Formula, Space group, Case, experiment, Functional, Remark, Result
NiFe, P4mm, "Al_Fe defect (site 1 of 4), with 6.25% aluminum", -, PBE, -, cell length a 2.515 angstrom; cell length c 14.35 angstrom; mean dopant–neighbour distance over the 12 closest atoms 2.546 angstrom; relative change in volume per atom 0.358 %
α-Ga2O3, R-3c, "(0001) surface, 9.1 Å film", Ga2O3 (C2/m): electron affinity 4 eV (approximate), PBE0@PBE, -, conduction band minimum below the vacuum level 3.54 eV
MgY2NiCu, Cmmm, -, -, LDA, -, calculated bandgap 0.00 eV
NbW3, Cmmm, -, -, PET-MAD-S 1.6 (machine-learned potential), -, ΔHf -0.03 eV/atom
MoSTe, Cm, "sheet, 2 layers", -, HSE06@PBE, -, calculated bandgap 1.40 eV
PdIrCo3, P2/m, -, -, RPBE, doubtful: it includes the strain energy of another functional's geometry, ΔHf 0.14 eV/atom
TaNbSi(11-20) surface, P3m1, d_slab = 5.0 Å, -, PBE, -, mean NN distance 2.498 angstrom; film thickness measured between the outermost atomic centers 4.158 angstrom; minimum nearest-neighbour distance 2.464 angstrom
Ti4VCN4, Immm, -, -, PBEsol, -, ΔHf -1.64 eV/atom
TaNbO5(010) surface, P2_1/m, d_slab = 9.6 Å, -, PBE, -, E_vac − E_VBM 5.99 eV
InAlB2P4, R3m, -, -, PBE, "doubtful: the average over energy may be far from the value at the Fermi level itself, and can even change the other way", DOS within ~0.4 eV of EF 0.086 states/eV per atom
VZn3, Pm-3m, "neutral Zn_V defect, 32-atom cell, V-rich growth conditions", -, MACE-MPA-0 (machine-learned potential), -, defect formation enthalpy ΔHf 0.67 eV
Ga2Al3Sb4As, R3m, -, -, PBE, -, cell length a 4.335 angstrom; cell length c 53.02 angstrom
In2SbGa6Al3P12, C2, -, -, r²SCAN, -, ΔHf -0.40 eV/atom
ordered Mg0.25Zn0.75O(11-20) surface, P3m1, d_slab = 4.9 Å, -, PBE, -, conduction band minimum below the vacuum level 3.94 eV
Mo2S2SeTe, P3m1, "Al substituting for Mo (site 4 of 4), 1 in 12", -, HSE06, -, calculated energy gap between occupied and unoccupied states 0.000 eV
Sb2Te3, R-3m, "sheet, 2 layers", -, LDA, -, E_vac − E_VBM 4.71 eV